DFT-r2SCAN gives interstitial He in NiSi2 (space group Fm-3m) (under 1 bar of He, if no compound forms) (remark: not checked against measurements) a log10 of the helium solubility (atoms per host atom) at 100 °C of -31.6, a log10 of the helium solubility (atoms per host atom) at 400 °C of -20.6 and a log10 of the helium solubility (atoms per host atom) at 800 °C of -15.5.
r2SCAN+rVV10 gives the band of the antisymmetric W-O stretch of O bonded to Mo and three W (one mode per cell) at the reacting site after the step MoO2Cl* → MoO2* + Cl* (earlier: MoO2Cl2 dissociates at its bond to Cl) on bare (110)-oriented W (cell covering 1.1 square nanometres) (remark: not checked against measurements; other bonds also changed, which the equation doesn't show; the product may have lower forms) an IR band intensity per simulation cell (electric field along the surface normal) of 0.1 km/mol.
DFT-r2SCAN gives wurtzite GaN alloyed with Be and Ge at 12.5% and 12.5% of the cation sites, respectively (fully relaxed, one Ga36Be6Ge6N48 SQS, uniform switching through the layered hexagonal (P6_3/mmc) structure) (remark: the same calculation in r2SCAN+rVV10 missed its lab check; real films switch at far lower fields) an intrinsic coercive field for forward switching, from the steepest slope of the energy path of 36.8 MV/cm and an intrinsic Ec from the steepest slope of the path (backward) of 37.3 MV/cm.
r2SCAN+rVV10 predicts that the reaction H2O → OH* + H* (dissociative adsorption) on MgO(100) clean surface (cell cross-section 1.41 nm² parallel to the surface) (remark: not checked against measurements) has an adsorption energy before reaction (negative if bound) of -0.65 eV.
harmonic transition-state theory on rev-vdW-DF2 gives the reaction Al(N(CH3)2)3* → Al(N(CH3)2)2* + N(CH3)2* on Al-terminated NiAl(100) (remark: this method missed its lab check on barriers) a log10 of the rate constant of the forward reaction in s⁻¹ at 200 °C of 6.6, a log10 of the rate constant of the forward reaction in s⁻¹ at 300 °C of 7.8, a log10 of the rate constant of the forward reaction in s⁻¹ at 400 °C of 8.6, a log10(k_rev/s⁻¹) at 300 °C, per site at unit coverages of 5.5 and a log10 of the probability of reaction per surface impingement from the gas at 300 °C of 0.0.
RPBE predicts that 4-atom manganese cluster on the (111) surface of platinum (lowest-lying isomer found, unreacted with the support) (remark: the same calculation in r2SCAN+rVV10 missed its lab check) has an energy gain per atom on clustering of isolated adatoms (positive if clustering is favorable) of -0.08 eV, an adatom detachment energy (one atom, final state an isolated adatom) of -0.14 eV, an average binding energy per atom of the supported cluster, free-atom reference (positive = bound) of 3.45 eV and an E_2 + E_2 − EN (adsorbed clusters, N the total number of atoms) of -0.03 eV.
RPBE//rev-vdW-DF2 predicts that the reaction Ir(CH2CHCH2)3* → Ir(CH2CHCH2)2(CH2CHCH)* + H* on Ir(111) precovered with 7.4 O per nm² (1.61 nm² cell) (remark: the barrier may be too low, as DFT didn't follow the whole path; the reactant is unbound in this method, so this means little) has a forward barrier Ea,fwd, referenced to the adsorbed reactant of 1.04 eV.
DFT-r2SCAN predicts that an O atom (bonded to 3 Ga; 3.45 Å from the defect) at interstitial H (charge -1; as a hydroxyl; nearest metals Ga at 2.4 Å, Ga at 2.6 Å, Zn at 2.7 Å, Ga at 2.8 Å and In at 3.0 Å) in amorphous In-Ga-Zn oxide (In:Ga:Zn = 1:4:1) (remark: such values missed their lab check; a learned potential made the glass; it may ionize in a larger cell; metals trap two of the electrons, and in HSE06 such forms are almost never as stable as charge +1) has a ¹⁷O C_Q of 5.20 MHz and a quadrupole asymmetry parameter η of 0.13.
r2SCAN+rVV10 predicts that the etch step *Al + *OH + HBr(g) → *Al-Br + H2O(g) (HBr turning OH into H2O) on hydroxylated α-Al2O3(0001) (5.1 nm⁻² terminal OH, 5.1 nm⁻² bridging OH) (computational cell spanning 1.37 nm² in the surface plane) (remark: other bonds change too; the saddle covers only a later part of the step; charges from the smooth valence density) has a Bader charge on the reacting Al in the TS of 2.48 e, a Bader charge on the reacting O in the TS of -1.43 e, a Bader charge on the reacting Br in the TS of -0.70 e and a Bader charge on the reacting H in the TS of 0.69 e.
DFT-r2SCAN gives an O atom (bonded to 3 Zn; 2.98 Å from the defect) at an O vacancy holding one H (charge -1; as H on metal; the missing O was bonded to 1 In, 1 Ga and 1 Zn; nearest metals Ga at 1.5 Å, Zn at 1.7 Å, In at 2.3 Å, Zn at 3.0 Å and Zn at 3.3 Å) in reduced-density amorphous InGaZnO4 (ρ = 5.24 g cm⁻³) (remark: such values missed their lab check; a learned potential made the glass; it may ionize in a larger cell; metals trap two of the electrons, and in HSE06 such forms are almost never as stable as charge +1; the sign means little, as η is near 1) a ¹⁷O C_Q of -3.14 MHz and a quadrupole asymmetry parameter η of 0.97.
DFT-r2SCAN gives the F-43m ZnTe host with bromine incorporated at 1.56% of the tellurium lattice positions (2.8×10²⁰ cm⁻³) (periodic doping with neutral atoms, cell held at the pristine r2SCAN+rVV10 size and shape) (remark: the same calculation in HSE06 missed its lab check) a [m_opt(SOC) − m_opt(no SOC)]/m_opt(no SOC) for the rigid-band pristine host with the same number of electrons of 1 %.
DFT-r2SCAN predicts that a Ga atom (bonded to 5 O; 3.04 Å from the defect) at an O vacancy (charge +2; the missing O was bonded to 3 Ga; nearest metals Ga at 2.4 Å, Ga at 2.7 Å, Ga at 2.8 Å, Ga at 3.0 Å and Ga at 3.0 Å) in amorphous Ga2O3 (remark: not checked against measurements; a learned potential made the glass; without the cell's charged background, about 0.2 eV higher per unit of positive charge; with the core hole its sign may differ) has an initial-state Ga 1s core-level binding energy shift relative to the Ga average in the defect-free film of 0.16 eV and a ΔEB(Ga 1s, initial state) with respect to the same site in the defect-free cell of 0.20 eV.
r2SCAN with semicore states gives an O atom (bonded to 2 In and 2 Zn at 1.96 to 2.21 Å) in amorphous 3:1:1 indium-gallium-zinc oxide (non-defective cell, melt-quench realization 5) (remark: such values missed their lab check; a learned potential made the glass) a ¹⁷O C_Q of 1.82 MHz.
DFT-r2SCAN gives the O-Si pair (O_N–Si_B) in h-BN (at the experimental lattice parameters, charge state -2) (remark: such values missed their lab check, which had only other elements) an initial-state B 1s BE shift vs. pristine bulk (one atom at 1.9 Å from the defect center, lower-valued of 2 distinct environments there) of -1.78 eV, an initial-state B 1s core-level binding energy shift relative to the pristine crystal for an atom 1.9 Å from the defect center (higher value of 2 inequivalent site types at that distance) of -0.88 eV, an initial-state shift in B 1s core-electron binding energy (ΔCEBE) from its perfect-crystal value, for a single atom 2.5 Å from the defect center of -1.49 eV, an initial-state shift in B 1s core-electron binding energy (ΔCEBE) from its perfect-crystal value, for a single atom 2.9 Å from the defect center of -1.39 eV, an initial-state shift in B 1s core-electron binding energy (ΔCEBE) from its perfect-crystal value, for a single atom 3.0 Å from the defect center of -2.38 eV and an initial-state shift in B 1s core-electron binding energy (ΔCEBE) from its perfect-crystal value, for a single atom 3.1 Å from the defect center of -1.15 eV.
HSE06 on r2SCAN geometries gives an O atom (bonded to 4 In; 2.61 Å from the defect) at interstitial H (charge +1; as a hydroxyl; nearest metals Zn at 2.2 Å, Zn at 2.5 Å, In at 2.6 Å, In at 2.6 Å and In at 2.8 Å) in non-crystalline In-Zn oxide of metal composition In:Zn = 1:2 (remark: such values missed their lab check; a learned potential made the glass) a ¹⁷O C_Q of 1.48 MHz.
DFT-r2SCAN predicts that La-site Cu (Cu_La) in A-type La2O3 (charge 0, atom: O with 3 La at 2.27 to 2.33 Å, 2.5 Å from the defect) has a ground-state Bader charge of O of -1.33 e and a change in O Bader charge relative to the perfect crystal of 0.04 e.
HSE06 ΔSCF on r2SCAN geometries predicts that the Ca-F pair (Ca_La–F_O) in rhombohedral AlLaO3 (charge 0, atom: F with 2 Al at 2.01 to 2.02 Å, 1 Ca at 2.51 Å and 3 La at 2.75 to 3.02 Å, part of the defect) (remark: such values missed their lab check, which had only other elements) has a F 1s binding energy minus that of fluorine substituting for oxygen in charge state +1 of -0.29 eV.
r2SCAN+rVV10 predicts that Mg5 supported on trimethylsilylated α-cristobalite SiO2(101) with OSiMe3 and OH surface densities of 2.4 and 2.4 nm⁻², respectively (lowest-lying isomer found, unreacted with the support) (remark: this method missed its lab check; an atom lies within the surface; may include a change of the surface itself; includes the cost of raising sunken adatoms to the surface; rests on an intact structure that is metastable against reacting with the surface) has an energy gain per atom on clustering of isolated adatoms (positive if clustering is favorable) of 0.40 eV.
PBEsol on r2SCAN+rVV10 geometries gives a SrZrO3-based perovskite alloy with 1 Zn on the Zr sublattice and 2 La on the Sr sublattice per 8 formula units (lowest-energy config. found, stress = 0, SG P1, pseudocubic a ≤ b ≤ c) (remark: not checked against measurements) an average Born effective charge of Zr along the a axis of 5.71 e, an avg. Zr Born effective charge (BEC, bb component) of 5.72 e, a mean Born effective charge Z*cc of Zr of 5.75 e, an average Born effective charge of Zn along the a axis of 2.71 e, an avg. Zn Born effective charge (BEC, bb component) of 2.69 e and a mean Born effective charge Z*cc of Zn of 2.59 e.
DFT-r2SCAN gives the Cl-vacancy pair (Cl_S–V_Zn) in zinc-blende ZnS (charge -1, atom: S with 3 Zn at 2.26 to 2.27 Å, 2.2 Å from the defect) a ground-state Bader charge of S of -0.89 e and a change in S Bader charge relative to the perfect crystal of 0.05 e.
r2SCAN+rVV10 on rev-vdW-DF2 geometries gives an ordered monolayer of the phosphonic acid C10H6F17O3P (R-PO(OH)2 → RPO3H* + ½ H2, R = 1H,1H,2H,2H-perfluorodecyl) on Ti(0001) (clean surface) (Γ = 2.25 molecules nm⁻², 1/cell) (remark: not checked against measurements; r2SCAN+rVV10's magnetism here may be an artefact; without spin, though the layer may be magnetic) a monolayer formation energy per molecule from the uncoated substrate and the vapor (negative values favorable) of -5.45 eV.
ωB97M-V/SMD//B3LYP-D4 predicts that the aqueous cleavage of the Zr-N bond of Zr(OH)3-NH2 (a cluster model of the oxidised surface of a nitride of Zr) by acid hydrolysis with H3O⁺ (3 further explicit waters, etchant at 1 mol/L, hydrolysis) (remark: this method missed its lab check; the metal has fewer neighbors than in many solids, so may react far more easily than its film; the metal may hold too few waters; ωB97M-V's barriers on metals are below measured ones) has a gas-phase electronic energy component of the Gibbs free energy of activation at 25 °C of 60.9 kJ mol⁻¹, a solvation contribution to the Gibbs free energy of activation (implicit solvent, 25 °C) of -19.2 kJ mol⁻¹, a ZPE contribution to ΔG‡ at 25 °C of 3.3 kJ mol⁻¹, a thermal enthalpy contribution to the Gibbs free energy of activation at 25 °C of -2.4 kJ mol⁻¹ and a −TΔS‡ at 25 °C of 6.4 kJ mol⁻¹.
LAK ΔSCF on r2SCAN geometries predicts that an In atom (with a share of the trapped electrons; neighbours O at 2.12, 2.15 and 2.20 Å; nearest metal Zn at 2.73 Å; 4.56 Å from the defect) at interstitial H (charge -1; as a hydroxyl; nearest metals Zn at 2.4 Å, Zn at 2.6 Å, Zn at 2.7 Å, Zn at 2.9 Å and Zn at 3.0 Å) in non-crystalline In-Zn oxide of metal composition In:Zn = 1:5 (remark: not checked against measurements; a learned potential made the glass; it may ionize in a larger cell; metals trap two of the electrons, and in HSE06 such forms are almost never as stable as charge +1; without the cell's charged background, about 0.2 eV higher per unit of positive charge) has a core-electron binding energy shift ΔCEBE of In 3d from the In mean in the defect-free film of -1.00 eV.
PW6B95-D3(BJ)//ωB97X-D3(BJ) predicts that the reaction of MoCl4F with HF to form MoCl3F2 and HCl in the gas phase (remark: the same calculation in ωB97M-V missed its lab check on transition metals' reaction enthalpies) has an enthalpy of reaction at 298 K of -3.7 kJ mol⁻¹.